Calculated properties

Crystal & Functional & Remark & Shortest bond from adsorbate Si to surface Ru [Å] & Shortest bond from adsorbate H to surface Ru [Å] & O-H bond length within the adsorbate [Å] & O-Si bond length within the adsorbate [Å] & Longest Si-H bond length within the adsorbate [Å] \\
\hline
SiH2OH adsorbed on Ru(10-11) & rev-vdW-DF2 & some starts fell apart, so it may be short-lived & 2.35 & 1.69 & 0.97 & 1.64 & 1.86 \\